First-principles data

According to r²SCAN+rVV10, a polar o-phase (Pca21) Hf0.5Zr0.5O2 (001) film with 8 layers of metal ions and vacuum on both sides (polar axis along c, alternating Hf/Zr layers, substitution of 2 F for one O, 2 per face per 26 Å² cell, face polarity labels taken from the as-cut slab) (remark: not checked against measurements; the film left that phase as it relaxed, and what it became depends on the search) has an average bond length of 2-fold coordinated F at the negative polar surface of 2.11 Å, an average Bader charge of F bonded to 2 cations at the negative polar face of -0.74 e, an average bond length of 3-fold coordinated O at the negative polar surface of 2.07 Å and an average Bader charge of O bonded to 3 cations at the negative polar face of -1.29 e.